Calculated properties

Formula, Symmetry, Method, Result
NdBi2O4Cl, P4/mmm, r2SCAN+rVV10, calculated density 8.00 g/cm^3; formation energy ΔEcp relative to the most competing phases -65 meV per atom
MoScO2, C2/c, r2SCAN+U, calculated density 5.14 g/cm^3; formation energy ΔEcp relative to the most competing phases 277 meV per atom
GdTe, Fm-3m, r2SCAN, calculated density 7.84 g/cm^3; atomisation energy per atom 4.71 eV atom⁻¹; D(EF) 0.649 per eV per atom
RuLaSi, P4/nmm, r2SCAN+rVV10, calculated density 6.98 g/cm^3; formation energy ΔEcp relative to the most competing phases -29 meV per atom; atomisation energy per atom 6.08 eV atom⁻¹; D(EF) 0.73 per eV per atom